Computed values

[r2SCAN meta-GGA] Ru4Ga3Sn in P4/mmm: D(EF) = 0.78 per eV per atom
[r2SCAN+rVV10] La6SbSe3S2 in No. 12: E_f = -2.19 eV/atom
[r2SCAN shifted to the HSE06 gap] Ca3C3Se in No. 65: long-wavelength refractive index = 2.41, high-frequency dielectric constant = 5.80, refractive index n (λ = 589 nm) = 2.62, long-wavelength Δn = 0.801, 589 nm birefringence = 0.941, direct absorption onset at α = 1 μm⁻¹ = 1.13 eV
[r2SCAN meta-GGA] MnNi4Ir in No. 65: manganese 3d occupation number per atom = 5.6, barycentre of the filled part of the Mn 3d band referenced to the Fermi energy = -2.61 eV, nickel 3d occupation number per atom = 8.8, barycentre of the filled part of the Ni 3d band referenced to the Fermi energy = -2.10 eV, iridium 5d occupation number per atom = 8.1, barycentre of the filled part of the Ir 5d band referenced to the Fermi energy = -3.14 eV
[r2SCAN meta-GGA] V12NiAl3 in No. 47: electric field gradient Vzz at Ni = -0.16 ×10²¹ V/m², Ni-site field-gradient asymmetry parameter = 0.19, modulus of the nickel nuclear quadrupole coupling e²Qq/h = 0.636 MHz, position of the highest-frequency peak in the nickel NQR spectrum = 0.320 MHz
[r2SCAN shifted to the HSE06 gap] PbC4NH5S2 in No. 2: direct absorption onset at α = 1 μm⁻¹ = 3.15 eV, theoretical onset energy in excess of the band gap Eg = 0.22 eV, direct absorption onset at α = 10 μm⁻¹ = 3.29 eV, coefficient of direct absorption for 589 nm light = 0.00 per μm, ideal solar cell efficiency for a 0.5 μm thick absorber with direct absorption only = 2.8 %
[r2SCAN meta-GGA] Ba8IrAu3 in No. 21: D(EF) = 0.55 per eV per atom
[r2SCAN meta-GGA] La8MgCo2 in No. 12: magnetization = 0.026 T, spin polarisation P(EF) = 0.0 %
[r2SCAN meta-GGA] Na6CaO4 in No. 186: E_hull = 103 meV per atom, E_coh = 3.40 eV/atom, crystal density = 2.52 g/cc
[r2SCAN+U] Pb2Cu7(AsO4)6 in P-1: theoretical band gap = 1.93 eV
[r2SCAN+rVV10] C10H26IKN2O6 in No. 2: E_f = -0.50 eV/atom
[r2SCAN meta-GGA] BaMg9Ga3 in No. 12: bulk elastic modulus = 41 GPa
[r2SCAN+rVV10 shifted to the HSE06 gap] BaYAgS3 in No. 12: theoretical onset energy in excess of the band gap Eg = 0.80 eV, direct absorption onset at α = 10 μm⁻¹ = 3.52 eV, coefficient of direct absorption for 589 nm light = 0.34 per μm, ideal solar cell efficiency for a 0.5 μm thick absorber with direct absorption only = 10.6 %
[r2SCAN meta-GGA] RbHo2Cu3S5 in No. 63: electric field gradient Vzz at Rb = 4.30 ×10²¹ V/m², Rb-site field-gradient asymmetry parameter = 0.55, modulus of the rubidium nuclear quadrupole coupling e²Qq/h = 13.9 MHz, position of the highest-frequency peak in the rubidium NQR spectrum = 7.27 MHz
[r2SCAN meta-GGA] LiBaZr2F11 in No. 87: valence-band hole effective mass within the ab plane = 15 m_e, c-axis hole mass mh,c = 5.2 m_e
[r2SCAN+U] Pu2Br4F in R-3m: NN Pu–F separation = 2.26 Å, NN Pu–Br separation = 3.10 Å
[r2SCAN meta-GGA] YIn2Sn in No. 123: bulk elastic modulus = 62 GPa
[r2SCAN meta-GGA] CaGa2Al in No. 62: imaginary part of the interband dielectric function at 3 eV = 23, imaginary part of the interband dielectric function at 5 eV = 6.9
[r2SCAN meta-GGA] LiAg2PS4 in No. 82: NN P–S separation = 2.06 Å, NN Li–S separation = 2.41 Å, NN Ag–S separation = 2.53 Å
[r2SCAN meta-GGA] Cs4CdU3O12 in No. 229: r2SCAN band gap without spin-orbit coupling = 2.10 eV
[r2SCAN meta-GGA] YAu4 in No. 87: unscreened intraband plasma energy = 4.94 eV, energy of the lowest plasmon mode = 11.23 eV, plasmonic FOM (−Re ε/Im ε) at 633 nm = 0.34, solar absorptance of an opaque sample = 40 %, VLT (10 nm film) = 24 %, hyperbolic spectral bandwidth Δ(ħω) = 0.00 eV
[r2SCAN meta-GGA] CrP2O8 in No. 15: shear elastic modulus = 37.4 GPa, elastic modulus = 84.3 GPa, Poisson coefficient = 0.13, crystal density = 2.85 g/cc, hydrostatic bulk modulus = 30.7 GPa, universal elastic anisotropy index = 2.7
[r2SCAN meta-GGA] TiPd8Zn2 in No. 71: electric field gradient Vzz at Ti = 0.59 ×10²¹ V/m², Ti-site field-gradient asymmetry parameter = 0.56, modulus of the titanium nuclear quadrupole coupling e²Qq/h = 3.54 MHz, position of the highest-frequency peak in the titanium NQR spectrum = 0.733 MHz, electric field gradient Vzz at Zn = 0.94 ×10²¹ V/m², Zn-site field-gradient asymmetry parameter = 0.16
[r2SCAN+rVV10] K2LiLuBi2 in No. 72: E_hull = 9 meV per atom, E_coh = 2.91 eV/atom, crystal density = 5.39 g/cc, formation enthalpy with spin-orbit coupling = -0.705 eV/atom